Compound, Symmetry, Case, Functional, Remark, Result
4H-SiC, P63mc, "P on Si's site next to a vacancy of C, in its lowest form at each charge", HSE06, its two charges lie on unlike sites or axes; it may have changed its form; a charge isn't stable at this strain; not checked against measurements, ε(0/-1) − E_VBM at +2% biaxial (001) strain 1.748 eV
monoclinic gallia, -, "C–C complex (C_O–C_O), in its lowest form at each charge", HSE06, the supercell may bias an open shell's anisotropy; its two charges lie on unlike sites or axes; a charge isn't stable at this strain; not checked against measurements, ε(+1/-1) − E_VBM at +2% biaxial (001) strain 2.636 eV